Calculations on K2CdBr2F2 [#139] with r²SCAN+rVV10 yield an enthalpy of formation of -2.23 eV atom⁻¹. Calculations on HfPtZn11 [#12] with r2SCAN meta-GGA yield an enthalpy of formation of -0.21 eV atom⁻¹. With r2SCAN meta-GGA, we obtain for UAuSi [P-6m2] an enthalpy of formation of -0.49 eV atom⁻¹. With r2SCAN meta-GGA, we obtain for LaPdAuSn [#164] an enthalpy of formation of -0.82 eV atom⁻¹. With r²SCAN+rVV10, we obtain for C15H17N3O2S [P-1] an enthalpy of formation of -0.09 eV atom⁻¹. Calculations on La6In2Ge [P-62m] with r2SCAN meta-GGA yield an enthalpy of formation of -0.58 eV atom⁻¹. Calculations on TiMnFeSi [#216] with r2SCAN meta-GGA yield an enthalpy of formation of -0.41 eV atom⁻¹. Calculations on Yb3Os2O10 [#12] with r2SCAN meta-GGA yield an enthalpy of formation of -2.26 eV atom⁻¹.